Computed values

cubic zirconium carbide(001) slab, film thickness 7.0 Å by DFT-PBE => WF 3.8 eV; vs measured: ZrC (Fm-3m): work function 3.8 eV
TiCoGa<sub>5</sub> [P4/mmm, No. 123] by DFT-PBE => density of electronic states g(E) within roughly 0.4 eV on either side of the Fermi level 0.443 states/eV per atom
TaNbAsP [Imm2], (010) surface, 6.8 Å film by DFT (LDA) => WF 4.9 eV
AuAg(10-11) slab [R-3m, No. 166], film thickness 7.5 Å by EAM (force field) => γ<sub>surf</sub> 1.0 J/m2
CoFe(100) slab [Cmmm, No. 65], film thickness 8.3 Å by LDA (VWN) => magnetic moment per atom 2.2 μB/atom
BaPtSb [P-6m2, No. 187] by DFT-r2SCAN => cell volume per atom 30 Å^3/atom
CsCl-type thallium(I) iodide(110) slab [Pm-3m, No. 221], film thickness 11.9 Å by DFT (LDA) => EA 4.0 eV; vs measured: TlI (Cmcm): electron affinity 3 eV
copper indium diselenide [R3m, No. 160], cadmium-on-indium substitution, substitution level 1/7 by DFT-PBEsol => cell length a 4.054 angstrom, c-axis length 20.12 angstrom, average distance from the impurity site to the 4 nearest atoms 2.640 angstrom, relative change in volume per atom -0.382 %
L12 TaCo<sub>3</sub>(111) slab, film thickness 6.3 Å by EAM (force field) => γ<sub>surf</sub> 2.1 J/m2
W3MoTe7Se [Pm] by DFT (LDA) => density of electronic states g(E) within roughly 0.4 eV on either side of the Fermi level 0.314 states/eV per atom
ordered Ga<sub>0.6</sub>Al<sub>0.4</sub>P(11-20) slab [R3m, No. 160], film thickness 5.8 Å by DFT-PBEsol (remark: doubtful: it includes the strain energy of another functional's geometry) => γ<sub>surf</sub> 1.0 J/m2
V [Im-3m], (110) surface, 10.5 Å film by DFT-PBE => WF 4.8 eV; vs measured: V (Im-3m): work function 4.12 eV (thermionic)
ordered Hf<sub>0.5</sub>Zr<sub>0.5</sub>N(010) slab [C2/m, No. 12], film thickness 4.8 Å by DFT-PBE => calculated energy gap 0.0 eV
B33 ZrNi(001) slab [Cmcm, No. 63], film thickness 6.1 Å by PW91 => density of electronic states g(E) within roughly 0.2 eV on either side of the Fermi level 1.060 states/eV per atom
ordered Sb<sub>2</sub>Se<sub>1.5</sub>Te<sub>1.5</sub> [P1, No. 1], neutral antimony-site vacancy (site 3 of 4), 30-atom supercell, referenced to the pure elements by rSCAN (remark: doubtful: it includes the strain energy of another functional's geometry) => defect formation enthalpy ΔH<sub>f</sub> 1.0 eV
β-silicon nitride(0001) slab, film thickness 7.2 Å by RPBE (remark: doubtful: it includes the strain energy of another functional's geometry) => γ<sub>surf</sub> 2.5 J/m2; vs measured: Si3N4 (phase not stated): mean surface energy 1.8 J/m² (powder, clean, not oxidised)
Zr2Ti2CN3 [R3m], neutral Zr-on-Ti antisite (next to 3 C and 3 N), 32-atom cell by DFT-r2SCAN => average displacement of first-nearest-neighbor atoms away from the defect site 0.056 angstrom, maximum change in position of a host atom 0.060 angstrom
ordered Sn<sub>0.5</sub>Si<sub>0.5</sub>C(10-10) slab [P6<sub>3</sub>mc, No. 186], film thickness 11.6 Å by DFT-PBE => VBM depth below vacuum 5.0 eV
GaAl<sub>2</sub>P<sub>3</sub> [P1, No. 1], germanium-on-aluminum substitution (site 2 of 4), substitution level 1/8 by DFT-PBE => energy of substitution 1.8 eV
ordered ZnTe<sub>0.5</sub>Se<sub>0.5</sub> [P-4m2, No. 115] by DFT-PBE => cell volume per atom 27 Å^3/atom
molybdenum ditelluride, free-standing 2D crystal by DFT (LDA) => EA 3.9 eV
Sc3In3Ga2BAl3N12 [P3] by PET-OMat-S (machine-learned potential) => formation energy per atom -0.8 eV atom⁻¹
FeAs<sub>4</sub> [C2/c, No. 15] by DFT-PBEsol => lowest optical phonon frequency at Γ (imaginary shown as negative) 68.99 1/cm
Ta<sub>3</sub>Nb<sub>2</sub>VN<sub>6</sub> [P31m, No. 157] by AM05 => density of electronic states g(E) within roughly 0.4 eV on either side of the Fermi level 0.164 states/eV per atom